We ran r²SCAN with HSE06 band edges on an Ag interstitial defect in cubic yttria (under the most favourable growth conditions for the dopant, Δμ_Ag = 0 eV relative to the elemental phase) (remark: a lower state may be missing; the guest may have taken a host atom's site; not checked against measurements) and found that its defect formation energy at the valence band maximum (q = -1) is 9.28 eV.